Task: estimate the r2SCAN+rVV10 result for the etch step (*O)2SiF2 + HCl(g) → (*O)SiClF2 + *OH (HCl breaking the Si-O back bond) on amorphous SiO2 with 4.1 OH per nm² (at a site where one Si atom starts bonded to F at 1.58, F at 1.58, O at 1.59, O at 1.61 Å, 1.45 nm² cell) (remark: one patch of a glass that a learned potential made; one site of one small amorphous model; the reference surface relaxed to a lower form; the surface is metastable, as it has a lower form).
Answer: Bader atomic charge of the reacting oxygen atom in the transition-state structure -1.58 e, Bader atomic charge of the reacting silicon atom in the transition-state structure 3.34 e, Bader atomic charge of the reacting chlorine atom in the transition-state structure -0.68 e and Bader atomic charge of the reacting hydrogen atom in the transition-state structure 0.64 e

Q: What does r2SCAN with HSE06 band edges give for a silicon interstitial (Siᵢ) in zinc blende boron phosphide in F4̄3m, no. 216 (growth conditions chosen to minimise the dopant's formation energy, Si chemical potential 0 eV referenced to the element) (remark: a lower state may be missing; not checked against measurements)?
A: The defect formation energy ΔHD,q (q = +1, EF = EV) is 7.71 eV, the defect formation energy ΔHD,q (q = 0, EF = EV) is 8.54 eV, the defect formation energy ΔHD,q (q = -1, EF = EV) is 10.59 eV, the defect formation energy ΔHD,q (q = -2, EF = EV) is 13.09 eV and the formation energy for EF in the middle of the band gap is 8.54 eV.

Task: estimate the RPBE//rev-vdW-DF2 result for the reaction Ni(CH2CHCH2)2(g) + Si2H6(g) → NiSi2(s) + CH3CHCH2(g) + CH2CCH2(g) + 3 H2(g) (remark: this method missed its lab check, putting depositions too far uphill).
Answer: ΔEel for the reaction -0.95 eV, reaction free energy at 200 °C with each gas at 1 bar -2.86 eV, reaction free energy at 300 °C with each gas at 1 bar -3.22 eV and reaction free energy at 400 °C with each gas at 1 bar -3.58 eV

Q: What does ωB97M-V//ωB97X-D3(BJ) give for the gas-phase dissociation MgMeCl⁻ → MgCl + CH3⁻ (remark: not checked against measurements)?
A: The 0 K dissociation energy is 3.16 eV.

Q: What does LAK on r2SCAN geometries give for a Zn atom (bonded to 4 O; 3.47 Å from the defect) at interstitial H (charge -1; as a hydroxyl; nearest metals Zn at 2.2 Å, In at 2.5 Å, In at 2.6 Å, Ga at 2.7 Å and Zn at 2.7 Å) in amorphous oxide with a metal composition of In:Ga:Zn = 2:2:1 (remark: such values missed their lab check; a learned potential made the glass; metals trap two of the electrons, and in HSE06 such forms are almost never as stable as charge +1; includes a lasting rearrangement of the glass)?
A: The ⁶⁷Zn NQCC (C_Q) is -17.6 MHz.

Q: What does HSE06 ΔSCF on r2SCAN+rVV10 geometries give for an F atom (bonded to Si of the surface) of reacted BF3 (split into BF2 (on Si) and F (on Si)) on clean Si(100)-p(2×2) with buckled dimers (adsorbed at a surface density of 0.85 × 10¹⁴ per cm²) (remark: not checked against measurements; other products may be lower)?
A: The F 1s core-electron binding energy shift (ΔCEBE) relative to F bound to B in an isolated BF₃ molecule is -4.30 eV.

Task: estimate the DFT (r2SCAN) result for Zn at the Σ17 (530)[001] symmetric tilt boundary in bcc Mo (segregation site: most compressed Mo, boundary area per solute atom = 0.87 nm²) (remark: this method missed its lab check).
Answer: E_seg relative to a substitutional site in bulk Mo (negative if bound) -0.27 eV

Task: estimate the DFT (r2SCAN) result for Al at the Σ5 (001) twist grain boundary in fcc Cu (most stable site, one solute atom per 0.64 nm²).
Answer: distance from the Al solute to the nearest Cu atom 2.63 angstrom, net Bader charge of the Al solute 1.48 e and Voronoi cell volume of the Al solute 13.2 Å3